DFT results

Calculations on an O vacancy near the interface of amorphous Hf0.5Zr0.5O2 on amorphous SiO2 (1.2 Å into the amorphous Hf0.5Zr0.5O2 from interface 1, total charge +2, reaction: H in the O vacancy + H on a nearby anion → the vacancy + H2) with r2SCAN + harmonic transition-state theory (remark: one path at one site in one model; may include a change elsewhere in the stack; only H's modes are counted; no tunnelling; not checked against measurements) yield a deuterium kinetic isotope effect (k<sub>H</sub>/k<sub>D</sub>) on the forward rate constant at 125 °C of 4.6, a deuterium kinetic isotope effect (k<sub>H</sub>/k<sub>D</sub>) on the forward rate constant at 400 °C of 2.6, a reverse-rate isotope ratio, H over D, at T = 125 °C of 2.5 and a reverse-rate isotope ratio, H over D, at T = 400 °C of 2.1. Calculations on a Si dangling bond (backed by two Si and one O) near the interface of HfSiO4 on Si(001) (0.6 Å into the Si from interface 2, the lower (001) face of Si against HfSiO4, total charge 0, reaction: Si-F + H2O → Si-OH + HF) with r2SCAN + harmonic transition-state theory (remark: one path at one site in one model; only H's modes are counted, with one too many at the saddle; no tunnelling; not checked against measurements) yield a deuterium kinetic isotope effect (k<sub>H</sub>/k<sub>D</sub>) on the forward rate constant at 125 °C of 2.3, a deuterium kinetic isotope effect (k<sub>H</sub>/k<sub>D</sub>) on the forward rate constant at 400 °C of 1.6, a reverse-rate isotope ratio, H over D, at T = 125 °C of 1.5 and a reverse-rate isotope ratio, H over D, at T = 400 °C of 1.2. Calculations on a Si dangling bond (backed by one Ge, one O and one Si) near the interface of HfO2/SiO2 on Si0.5Ge0.5(001) strained to Si (0.7 Å into the Si0.5Ge0.5 from interface 1, the upper (001) face of Si0.5Ge0.5 against SiO2, total charge 0, reaction: Si-H → bare Si + H in a nearby bond) with r2SCAN + harmonic transition-state theory (remark: one path at one site in one model; only H's modes are counted; no tunnelling; the same calculation in HSE06 missed its lab check) yield a deuterium kinetic isotope effect (k<sub>H</sub>/k<sub>D</sub>) on the forward rate constant at 125 °C of 2.1, a deuterium kinetic isotope effect (k<sub>H</sub>/k<sub>D</sub>) on the forward rate constant at 400 °C of 1.7, a reverse-rate isotope ratio, H over D, at T = 125 °C of 1.7 and a reverse-rate isotope ratio, H over D, at T = 400 °C of 1.5. Calculations on oxygen vacancy near the interface of germanium (001) with GeO<sub>2</sub> (1.9 Å into the amorphous GeO2 from interface 1, total charge 0, reaction: Ge-Ge + H2O → Ge-OH + H-Ge) with r2SCAN + harmonic transition-state theory (remark: one path at one site in one model; may include a change elsewhere in the stack; only H's modes are counted, with one too many at the saddle; no tunnelling; not checked against measurements) yield a deuterium kinetic isotope effect (k<sub>H</sub>/k<sub>D</sub>) on the forward rate constant at 125 °C of 1.7 and a deuterium kinetic isotope effect (k<sub>H</sub>/k<sub>D</sub>) on the forward rate constant at 400 °C of 1.4. With r2SCAN + harmonic transition-state theory, we obtain for an As dangling bond (backed by two Ga and one As) near the interface of Al2O3 on As-terminated GaAs(001) (1.2 Å into the GaAs from interface 1, the upper As-terminated (001) face of GaAs against Al2O3, total charge -1, reaction: As-H + H in a bond of the channel → bare As + H2) (remark: one path at one site in one model; the bonds that change differ from those named; only H's modes are counted, with one too many at the saddle; no tunnelling; not checked against measurements) a deuterium kinetic isotope effect (k<sub>H</sub>/k<sub>D</sub>) on the forward rate constant at 125 °C of 1.2, a deuterium kinetic isotope effect (k<sub>H</sub>/k<sub>D</sub>) on the forward rate constant at 400 °C of 1.1, a reverse-rate isotope ratio, H over D, at T = 125 °C of 1.8 and a reverse-rate isotope ratio, H over D, at T = 400 °C of 1.5. With r2SCAN + harmonic transition-state theory, we obtain for a regular Si-O bond near the interface of SiO2 on relaxed Si0.25Ge0.75(001) (0.4 Å into the Si0.25Ge0.75 from interface 1, total charge 0, reaction: Si-O + H2 → Si-H + H-O) (remark: one path at one site in one model; only H's modes are counted; no tunnelling; not checked against measurements) a deuterium kinetic isotope effect (k<sub>H</sub>/k<sub>D</sub>) on the forward rate constant at 125 °C of 2.1 and a deuterium kinetic isotope effect (k<sub>H</sub>/k<sub>D</sub>) on the forward rate constant at 400 °C of 2.1. With r2SCAN + harmonic transition-state theory, we obtain for an O dangling bond (backed by one Si) near the interface of SiO<sub>2</sub> on pseudomorphically strained Si<sub>0.5</sub>Ge<sub>0.5</sub>(001) lattice-matched to Si (5.3 Å into the amorphous SiO2 from interface 1, total charge 0, reaction: O-H → bare O + H on a nearby anion) (remark: one path at one site in one model; only H's modes are counted; no tunnelling; not checked against measurements) a deuterium kinetic isotope effect (k<sub>H</sub>/k<sub>D</sub>) on the forward rate constant at 125 °C of 2.6, a deuterium kinetic isotope effect (k<sub>H</sub>/k<sub>D</sub>) on the forward rate constant at 400 °C of 2.0, a reverse-rate isotope ratio, H over D, at T = 125 °C of 2.7 and a reverse-rate isotope ratio, H over D, at T = 400 °C of 2.0. Calculations on a regular Si-N bond near the interface of Si3N4 on Si(001) (0.5 Å into the Si from interface 1, total charge 0, reaction: among the atoms of Si-N + HF, a step that breaks F-H and forms Si-F and N-H) with r2SCAN + harmonic transition-state theory (remark: one path at one site in one model; a more direct path may be much lower; only H's modes are counted, with one too many at the saddle; no tunnelling; not checked against measurements) yield a deuterium kinetic isotope effect (k<sub>H</sub>/k<sub>D</sub>) on the forward rate constant at 125 °C of 1.6, a deuterium kinetic isotope effect (k<sub>H</sub>/k<sub>D</sub>) on the forward rate constant at 400 °C of 1.3, a reverse-rate isotope ratio, H over D, at T = 125 °C of 2.2 and a reverse-rate isotope ratio, H over D, at T = 400 °C of 1.5.